DFT results

Compound  Symmetry  System  Method  Remark  Result  measured
Sn3SSe5  R3, No. 146  -  r2SCAN+rVV10  -  formation enthalpy -0.5 eV/atom  -
YCo2Ge2  I4/mmm  -1.5% biaxial strain in the (001) plane  BEEF-vdW  -  average volume per atom 16 A^3/atom  -
ordered AlP0.4As0.6  Imm2, No. 44  -  DFT (r2SCAN)  -  min. optical phonon freq. at Γ (imag. as negative) 83.88 cm^-1; direction-averaged lattice contribution to the thermal conductivity at 300 K 47.47 W/(m·K); average lattice thermal conductivity of the isotopically pure crystal at 300 K 47.47 W/(m·K)  -
TlIrTe2  P-3m1  -  SG4  -  min. optical phonon freq. at Γ (imag. as negative) 37.67 cm^-1  -
LaLuCN2O2  P3m1, No. 156  -  hybrid DFT (HSE06)  -  D_calc 6.129 g/cm3; average nearest-neighbour interatomic distance 1.814 angstrom; lattice parameter a 3.825 angstrom; cell parameter along the c axis 8.253 angstrom; average distance from the Lu site to its 4 nearest neighbors 2.255 angstrom  -
KIrS2  R-3m, No. 166  -  PET-OMat-S (machine-learned potential)  -  min. optical phonon freq. at Γ (imag. as negative) -82.06 cm^-1  -
AuGaSe2  P1, No. 1  -  rev-vdW-DF2  doubtful  electron effective mass 0.38 m_0  -
Rb2SeBr4  I4/mmm, No. 139  -  DFT (PBEsol)  -  incompressibility 10 GPa  -
LiNbRhTl  F-43m, No. 216  -  DFT (r2SCAN)  -  directional harmonic mean hole mass ⟨1/mh*⟩⁻¹ 0.318 m_0  -
ordered ZnS0.4Se0.4Te0.2  R3m, No. 160  (10-10) plane strained biaxially by +3%  MACE-MPA-0 (machine-learned potential)  without LO-TO splitting  highest optical phonon frequency at Γ 284 cm^-1  -
BeCdSn2SbAs3  Cm  -  MACE-MPA-0 (machine-learned potential)  -  average volume per atom 27 A^3/atom  -
SrCa2Sb2  P-3m1  -  DFT (r2SCAN)  -  electron effective mass 0.60 m_0  -
Mn2RhB2  Cmmm, No. 65  -  vdW-DF-cx  -  DOS near EF (about ±0.2 eV) 0.682 states/eV per atom; spin polarisation in the vicinity of the Fermi level -11.90 %; largest local magnetic moment (spin contribution) 2.553 μB  -
Sc2AlF9  P-3m1  -2.4% biaxial strain in the (0001) plane  r2SCAN+D3(BJ)-ATM  -  strain energy Es 6.336 meV per atom; mean in-plane stress (negative in compression) -2.915 GPa  -
ordered Cs0.25Rb0.5K0.25H  P4/mmm, No. 123  (001) plane strained biaxially by -3%  N12  without LO-TO splitting  highest optical phonon frequency at Γ 771 cm^-1  -
Mg2LaPtGa  I4mm  -  DFT (PBEsol)  -  average volume per atom 22 A^3/atom  -
PtZn2  P-3m1, No. 164  with the lattice vectors of PtAu2  DFT (r2SCAN)  -  DOS near EF (about ±0.2 eV) 0.443 states/eV per atom; Fermi-surface average of vF 7.600 10⁵ m/s  -
Hf6NiGa2  P-62m, No. 189  -  DFT (PBEsol)  without LO-TO splitting  highest optical phonon frequency at Γ 221 cm^-1  -
B5N4Sb  I-4, No. 82  -  DFT (PBEsol)  -  average volume per atom 8 A^3/atom  -
ordered Si0.5Ge0.5  Fmmm, No. 69  (001) plane strained biaxially by -0.5%  hybrid DFT (HSE06)  -  calculated band gap Eg 0.5 eV  Si0.5Ge0.5 (alloy, amorphous): optical gap = 1.45 eV (film, hydrogenated a-Si,Ge:H, about 50 at.% Ge, glow discharge, Tauc plot)
ordered In0.25Al0.75Sb  P-43m, No. 215  -  DFT (PBEsol)  -  calculated direct band gap 0.914 eV  -
ScHf2Rh3  P4/mmm, No. 123  -  DFT (PBEsol)  -  min. optical phonon freq. at Γ (imag. as negative) 61.64 cm^-1  -
Ta (tantalum metal)  Im-3m, No. 229  +2.4% axial strain in the [111] direction  HISS+SOC  -  DOS near EF (about ±0.2 eV) 1.052 states/eV per atom; Fermi-surface average of vF 6.690 10⁵ m/s; strain energy Es 8.121 meV per atom; σ_uniaxial (tensile > 0) 6.079 GPa  -
ordered In0.75Al0.25P0.75As0.25  Amm2, No. 38  -  DFT (LDA)  -  average volume per atom 24 A^3/atom  -
Sr2Pt2GaGe  P4mm  -  DFT (LDA)  -  DOS near EF (about ±0.2 eV) 0.691 states/eV per atom  -
BaRh2Sb2  I4/mmm, No. 139  -  DFT (PBEsol)  -  lattice parameter a 4.230 angstrom; cell parameter along the c axis 13.41 angstrom; D_calc 8.123 g/cm3; average nearest-neighbour interatomic distance 2.773 angstrom  -
SnSb2Te4  R-3m  -0.5% uniaxial strain along [1-100]  r2SCAN+rVV10  -  mean strain normal to the load axis 0.191 %  -
Hf4ZnGaC2  P-6m2, No. 187  -  LDA (VWN)  -  calculated band gap Eg 0.0 eV  -
delafossite silver aluminum oxide  R-3m, No. 166  at a pressure of 12 GPa  DFT (r2SCAN)  -  incompressibility 228 GPa  -
Nb4CuGaC2  P-6m2, No. 187  -  DFT (PBEsol)  -  incompressibility 195 GPa  -
FrCs2K3Br6  C2/m, No. 12  -  DD-RSH-CAM+SOC  -  calculated band gap Eg 7.2 eV  -
Ca3AlGa2Si2NbO14  C2, No. 5  uniaxially strained by +1% along [100], zero transverse strain  sX-LDA  -  calculated band gap Eg 5.2 eV  -